* CdNiC2O6 (R-3, No. 148), Co_{Ni} center, site fraction 1/7: PBEsol+DMFT maximum long-time d-shell magnetic moment in the paramagnetic phase 2.858 μB, maximum instantaneous local moment of a d shell 2.882 μB
* Hf2Zr2Ni3As8 (P-4m2, No. 115), Si_{As} center (site 3 of 4), 6.25% Si substitution: PBEsol+DMFT maximum long-time d-shell magnetic moment in the paramagnetic phase 0.059 μB, maximum instantaneous local moment of a d shell 0.978 μB
* Fe13CoIr2 (P4/mmm, No. 123): PBEsol+DMFT maximum long-time d-shell magnetic moment in the paramagnetic phase 2.220 μB, maximum instantaneous local moment of a d shell 2.577 μB
* FeSn2 (I4/mcm, No. 140): PBEsol+DMFT (remark: not the ground state) maximum long-time d-shell magnetic moment in the paramagnetic phase 1.188 μB, maximum instantaneous local moment of a d shell 2.009 μB